At the r2SCAN+U+rVV10 level, rhombohedral Mo$_2$Ni$_6$O$_{17}$Sb$_2$ (space group #155) shows a computed minimum direct band gap of 3.06 eV and a computed E$_g$ (with SOC) of 2.92 eV. At the HSE06 level, orthorhombic aluminium oxide hydroxide (AlO(OH)) (space group #36) shows a computed minimum direct band gap of 7.34 eV.